Simulation summary

HSE predicts that zinc substituting for aluminum (next to 6 Al and 8 Ni) in PtNi$_{2}$CuAl$_{4}$ in P4mm (substituted fraction x = 1/16) (remark: doubtful: it includes the strain energy of another functional's geometry) has a substitution energy of 0.8 eV. mBEEF predicts that bismuth substituting for tin in ScPt$_{9}$Sn$_{2}$ in P4/mmm (substituted fraction x = 1/4) (remark: doubtful: it includes the strain energy of another functional's geometry) has a substitution energy of 1.9 eV. r2SCAN+SOC gives sulfur substituting for tellurium in Cd$_{4}$Se$_{3}$Te in Amm2 (substituted fraction x = 1/4) (remark: doubtful: it includes the strain energy of another functional's geometry) a substitution energy of -0.7 eV. SevenNet-0 (machine-learned potential) predicts that V substituting for Ru in RuN2 in Pnnm (1 in 8) has a substitution energy of -2.2 eV.